Simulation summary

HfCu$_{2}$Zn (P4/mmm, No. 123) by HSE06 hybrid DFT -> lowest optical phonon at the zone centre (negative if imaginary) 115.0 cm⁻¹
La$_{4}$PSbAs$_{2}$ (Cmmm, No. 65), -1.5% biaxial strain in the (001) plane by r2SCAN meta-GGA -> volume 30.0 Å³ per atom
HfTiMoPd (P4mm, No. 99), +3.6% biaxial strain in the (001) plane, other dimensions held by r2SCAN meta-GGA -> mean distance to the nearest neighbour 2.827 Å, shortest distance from Hf to its first shell of neighbours 2.890 Å, longest distance from Hf to its first shell of neighbours 3.366 Å
YPt$_{2}$Pb (P6$_{3}$/mmc, No. 194) by HSE06 hybrid DFT (remark: doubtful: it includes the strain energy of another functional's geometry) -> formation energy -0.97 eV per atom